{"formula": "cubic antiperovskite Ca3PN", "xc": "HSE", "assured hole complexity factor calculated with the HSE06 hybrid functional": 1.7, "assured hole density-of-states effective mass (HSE06) [m₀]": 0.64, "minimum direct CB1–CB2 splitting near the CBM (HSE06, up to 5 eV) [eV]": 0, "HSE06 mean effective mass m* of the heavier charge carrier [m₀]": 0.45}
{"formula": "tetragonal BaSrZnN2", "sg": "P4/mmm, no. 123", "case": "carriers: both", "xc": "HSE", "assured hole complexity factor calculated with the HSE06 hybrid functional": 2, "minimum vertical separation between the two highest valence bands near the VBM (HSE06) [eV]": 0.13, "HSE06-calculated contrast of electron vs. hole directions": 32, "HSE06 mean effective mass m* of the heavier charge carrier [m₀]": 1.00}